First-principles data

Crystal  Space group  Case  Functional  Calculated E$_g$ [eV]  measured
Sb4Se3Te3  C2/m  sheet, 1 layer  HSE06  0.96  bulk Sb2Se1.5Te1.5 (alloy): optical gap = 0.09 eV (optical properties)